| compound | symmetry | system | observed | method | remark | result |
|---|---|---|---|---|---|---|
| Ge₂Si | I-4m2 | -1% biaxial strain parallel to (110) | - | GFN1-xTB (tight binding) | without LO-TO splitting | highest-frequency Γ mode without LO–TO splitting 333 cm^-1 |
| CoTiF₆ | Fm-3m | -3% biaxial strain parallel to (001) | - | r2SCAN | not the ground state | mean atomic volume 13.9 Å3/atom |
| GeSiO₄ | P321 | - | - | PBE | - | theoretical band gap Eg 3.79 eV |
| InAlMgO₄ | R3m | - | - | PBE | - | cell length a 3.316 Å; c-axis length 25.41 Å; mass density 4.738 g/cc; mean distance to the closest neighbouring atom 1.961 Å; min. In–1NN distance 2.201 Å; first-shell In bond distance (max.) 2.218 Å |
| Pb₂LaTaO₆ | Pmm2 | - | - | PBE0@PBE | - | theoretical band gap Eg 3.60 eV |
| selenium (Se) | Pm-3m | - | Se (hexagonal (metallic), P3121): density = 4.79 g/cm³ | PBEsol | - | mass density 6.066 g/cc; mean distance to the closest neighbouring atom 2.786 Å; cell length a 2.786 Å; average distance from the Se site to its 6 nearest neighbors 2.786 Å |
| Co₂PdPtCu₄ | P4mm | external pressure of 15 GPa | - | LAK | - | magnetic moment 0.50 μB/atom |
| niobium dicarbide (NbC₂) | P6/mmm | - | - | PBEsol | without LO-TO splitting | highest-frequency Γ mode without LO–TO splitting 467 cm^-1 |
| NbW₂ReS₈ | Pmm2 | -2.4% biaxial strain parallel to (010) | - | r2SCAN+D3(BJ) | - | first-shell W bond distance (max.) 2.407 Å; (010) out-of-plane strain 0.442 % |
| LiCaF₃ | Pm-3m | - | - | LDA | - | mean electronic dielectric constant ε∞ 2.526; long-wavelength index of refraction (isotropic average) 1.589; Δn (ne − no) 0.000 |
| Mg₇S₃Se₂Te₂ | Imm2 | - | - | PBE | - | mass density 2.981 g/cc; mean distance to the closest neighbouring atom 2.550 Å; cell length a 4.249 Å; unit cell dimension b 29.99 Å; c-axis length 5.940 Å; average distance from the Mg site to its 4 nearest neighbors 2.606 Å |
| ScGaN2 | P4/mmm | - | - | PBEsol | - | Hill shear modulus 142.5 GPa; Young's modulus E in the Hill approximation 348.9 GPa; C11 432.6 GPa; C12 72.01 GPa; C13 135.0 GPa; C33 348.3 GPa |